{"compound": "aluminum replacing one molybdenum atom 4.6 Å below the tetragonal MoSi₂(110) surface terminated by molybdenum and silicon", "method": "BEEF-vdW on rescaled rev-vdW-DF2 geometries", "remark": "the same calculation in rev-vdW-DF2 missed its lab check on pure metals", "Al_Mo defect formation energy with chemical potentials from solid Al and solid Mo [eV]": 3.26}
{"compound": "Cl substituting for one W atom at a depth of 5.1 Å in Si-terminated tetragonal WSi₂(112)", "system": "Cl moves off-site on relaxation", "method": "RPBE on rescaled rev-vdW-DF2 geometries", "remark": "the same calculation in rev-vdW-DF2 missed its lab check on pure metals", "E_f(Cl_W) vs. HCl(g) − 0.5 H₂(g) and solid W [eV]": 6.59}